First-principles data

DFT-r2SCAN predicts that hexagonal TiFe6Ge4Si2 (P6/mmm) (remark: doubtful: this method may have relaxed the cell to another structure than the given one) has an E_form of -0.15 eV per atom.
rVV10 gives monoclinic C14H18Au2Cl4N2 (C2/m) (-0.75% biaxial strain in the (001) plane) (remark: doubtful) an average electron effective mass of 1.30 mₑ.
HISS+SOC predicts that orthorhombic VWB4 (Pmmm) (-1% uniaxial strain along [100]) has a calculated electronic band gap of 0.00 eV.
DFT-HSE06 predicts that orthorhombic LaTaO4 (+1.5% shear strain between [001] and [100]) has a calculated electronic band gap of 4.96 eV.